Task: estimate the r2SCAN result for Ti4SiN3 (space group R-3m).
Answer: r2SCAN superconducting gap anisotropy on the Fermi surface 56 %, r2SCAN superconducting coherence length in the clean limit 76 nm, clean-limit London penetration depth (r2SCAN) 79 nm, r2SCAN-calculated λ × mean-squared phonon energy 957 meV² and ω$_{log}$ 33.0 meV

Task: estimate the r2SCAN result for Tl$_{2}$Ta$_{2}$Si$_{3}$O$_{12}$ (space group P2$_{1}$3, No. 198) (temperature: 300).
Answer: c-axis phonon thermal conductivity κ$_{ph}$ at T = 300 K (Boltzmann transport equation, r²SCAN meta-GGA) 0.84 W/mK

Task: estimate the Boltzmann equation in PET-MAD, on a structure that the potential relaxed and DFT didn't result for silicon dioxide (space group R$\bar{3}$c, No. 167) (temperature: 300).
Answer: fractional contribution of the wave-like channel to κ$_{ph}$ at T = 300 K from the BTE using a machine-learning potential (MLP) 5.00 %, four-phonon scattering rate normalized to the total rate for heat-carrying phonons at 300 K (BTE with MLP force constants) 4.0 %, κ-weighted median phonon MFP (MLIP, BTE, 300 K) 160.3 nm, 300 K lattice thermal conductivity (LTC) along a from the Peierls–Boltzmann equation using a machine-learned potential 17.85 W/mK, b-axis lattice thermal conductivity at 300 K (machine-learned interatomic potential, phonon BTE) 17.85 W/mK and c-axis lattice thermal conductivity at 300 K from the Boltzmann transport equation with a machine-learned potential 21.31 W/mK
As measured, SiO2 (phase not stated) has a thermal conductivity of 10.7 W/(m K) (single crystal, along c, 323 K). As measured, SiO2 (quartz, P3121) has a thermal conductivity of 6.82 W/(m K) (single crystal, in the basal plane, 273 K).

Q: What does r2SCAN+rVV10 give for the Ba$_{5}$PdHf$_{4}$O$_{14}$ (130) surface (space group P4/m, No. 83)?
A: The γ$_{surf}$ is 1.54 J m-2.

Task: estimate the r2SCAN result for MgAg3 (space group Pmmn).
Answer: ΔH$_{f}$ -0.13 eV atom⁻¹

Q: What does r2SCAN give for Tc$_{3}$Ni (space group I4/mmm, No. 139)?
A: The ΔH$_{f}$ is 0.02 eV atom⁻¹.

Task: estimate the r2SCAN result for La3Ga3Al2SnO14 (space group P321).
Answer: total magnetic moment per atom 0.00 μB/atom

Q: What does r2SCAN give for Ti$_{2}$Ru$_{3}$Ge (space group P$\bar{3}$m1, No. 164)?
A: The shear modulus is 131 GPa and the elastic modulus is 332 GPa.